DFT results

Within r2SCAN+U, triclinic CuAuCrO₅ in P-1, #2 (remark: the magnetic order is undecided) is found to have a largest atomic moment of 0.66 μB, a magnetisation of 0.00 T, a size of the spin polarisation at Fermi level of 0.00 % and a lead of parallel spins over the best other order of -5 meV per magnetic atom.
Within r2SCAN, tetragonal Mn₂RhCu₃ in P4/mmm, #123 is found to have a net magnetic moment of 0.05 μB per atom.
Within r2SCAN, Ti5Nb2Mn9Zn2 in P1 is found to have a formation energy of -0.06 eV per atom.
SiO2 in I4/m was studied in r2SCAN, where its formation energy equals -2.81 eV per atom. As measured, SiO2 (amorphous, vitreous) has a formation enthalpy of -903.49 kJ/mol (298 K).
monoclinic MoS in C2/m, #12 was studied in r2SCAN+rVV10, where its density equals 6.22 g/cm³, its energy above competing phases equals 48 meV/atom, its cohesive energy equals 5.23 eV/atom and its states at Fermi level equals 0.17 per eV per atom.
Within r2SCAN+DMFT at 600 K with a fixed double counting, paramagnetic, Fe3Ru4Al8 in R-3m (double counting: fixed, bands: r2scan, kelvin: 600) is found to have a paramagnet's gap by DMFT of 0.0 eV, a paramagnet's largest lasting local moment along one axis by DMFT of 1.09 μB and a largest instantaneous local moment along one axis by DMFT of 1.91 μB.
Within r2SCAN+rVV10, orthorhombic Rb₂PdSe₂ in Immm, #71 is found to have a density of 5.02 g/cm³, an energy above competing phases of -53 meV/atom and a cohesive energy of 3.35 eV/atom.
triclinic MnFeSe₂I in P-1, #2 was studied in r2SCAN+rVV10, where its density equals 4.73 g/cm³, its energy above competing phases equals 47 meV/atom and its cohesive energy equals 3.63 eV/atom.
Within r2SCAN, harmonic, Ca2Sb2O7 in Fd-3m is found to have a lowest optical phonon at Γ (negative if imaginary) by r2SCAN of 140 cm⁻¹, a highest phonon at Γ without the LO shift by r2SCAN of 811 cm⁻¹, a lowest phonon among the waves that double the cell (negative if imaginary) by r2SCAN of 93 cm⁻¹, a most imaginary phonon (negative, or 0 if there is none) by r2SCAN of 0 cm⁻¹, a top of the phonon spectrum by r2SCAN of 830 cm⁻¹ and a mean phonon frequency by r2SCAN of 373 cm⁻¹.
tetragonal Mo₁₁Si₅ in I422, #97 (spin polarisation off) was studied in r2SCAN, where its computed band gap equals 0.00 eV.
hexagonal TiMnGe in P-62m, #189 (j: 0.73, double counting: fixed, kelvin: 600) was studied in PBEsol+DMFT at 600 K with J = 0.73 eV and a fixed double counting, where its magnetic ions' share of the states at the poorer edge of the gap by DMFT, taken as 0 if there is no gap or a wide band sets it equals 0.00 %.
chalcopyrite ZnGeSb2 in I-42d was studied in QSGW with the vertex, where its band gap by QSGW with the vertex equals 0.63 eV and its least direct gap by QSGW with the vertex equals 0.63 eV.
Within r2SCAN, tetragonal Zn₂Ga₃MoO₈ in P4₃22, #95 is found to have a density of 6.32 g/cm³, an energy above competing phases of 39 meV/atom and a cohesive energy of 4.78 eV/atom.
The (015) surface plane of orthorhombic MnTh₂N₃ in Immm, #71 was studied in r2SCAN, where its work function equals 2.65 eV.
Within r2SCAN, ScBe2B12 in Fm-3m is found to have a net magnetic moment of 0.00 μB per atom.
Within r2SCAN, trigonal ScGeBO₅ in P3₁, #144 is found to have a formation energy of -2.60 eV per atom.
Within r2SCAN+rVV10, trigonal BiAl₃Te₆ in P-31c, #163 is found to have a density of 4.05 g/cm³, an energy above competing phases of 34 meV/atom and a cohesive energy of 3.31 eV/atom.
Within r2SCAN+U, Na2FeOsO6 in P21/c is found to have a bulk modulus of 129 GPa.
Within r2SCAN, monoclinic CrNiSi₂ in C2/m, #12 is found to have a volume of 12.6 Å³ per atom.
Within r2SCAN+U, tetragonal V₂MoO₄ in P4₁22, #91 is found to have a largest atomic moment of 2.12 μB, a magnetisation of 0.29 T and a lead of parallel spins over the best other order of -157 meV per magnetic atom.
P2Se3 in C2/c (no spin) was studied in r2SCAN+rVV10, where its formation energy equals -0.04 eV per atom.
monoclinic SrNiHf₂O₆ in Pm, #6 was studied in r2SCAN+U, where its density equals 7.67 g/cm³ and its energy above competing phases equals 59 meV/atom.
Within HSE06, K6CdP2Te in R-3m is found to have a computed least direct gap of 1.77 eV and a computed band gap with spin-orbit coupling of 1.67 eV.
hexagonal Li₄Tl₂BiSb in P6₃/mmc, #194 was studied in r2SCAN+rVV10, where its bulk modulus equals 32 GPa.
The (11-20) surface plane of rhombohedral Li₂NbO₃ in R-3c, #167 was studied in r2SCAN, where its surface energy equals 1.08 J/m².
hexagonal Sn₃S₅ in P6₃/mmc, #194 was studied in r2SCAN+rVV10, where its net magnetic moment equals 0.00 μB per atom.
Within PBEsol+DMFT at 600 K with a fixed double counting, paramagnetic, rhombohedral Hf₂Ti₅ in R-3m, #166 (double counting: fixed, bands: pbesol, kelvin: 600) is found to have a paramagnet's gap by DMFT of 0.0 eV, a mass enhancement by DMFT of 1.37, an electronic heat capacity coefficient γ by DMFT, per formula unit of 26.8 mJ/(mol K²), a paramagnet's largest lasting local moment along one axis by DMFT of 0.69 μB and a largest instantaneous local moment along one axis by DMFT of 1.79 μB.
Within r2SCAN+rVV10, Y4TiSb5 in P-3m1 is found to have a volume of 28.2 Å³ per atom.
hexagonal TiFe₂ZnC₂ in P6₃/mmc, #194 was studied in r2SCAN, where its bulk modulus equals 187 GPa.
Within r2SCAN, triclinic Zn₃Be₃Se₄S₂ in P1, #1 is found to have a shear modulus of 43 GPa and a Young's modulus of 108 GPa.
Within r2SCAN, monoclinic LiPbNdIrO₆ in Pc, #7 is found to have a density of 8.74 g/cm³ and an energy above competing phases of 29 meV/atom.
Within r2SCAN+rVV10, trigonal Se in P3₁21, #152 is found to have a net magnetic moment of 0.00 μB per atom.